DFT results

LiMgPdSb [No. 216], r²SCAN geometry
functional: r²SCAN + Boltzmann transport with a constant mean free path
remark: this method missed its lab check; the lattice has imaginary phonons at 295 K in one or more functionals; the bands' parts of the mean Hall coefficient nearly cancel, so unequal scattering could change even its sign
ordinary Hall coefficient R0 in the weak-field limit at 295 K (negative for electron-like carriers): 7.77 ×10⁻¹⁰ m³/C